PBEsol predicts that Y3Zr3NiSb2 (space group P-62m) has an enthalpy of formation of -0.64 eV per atom.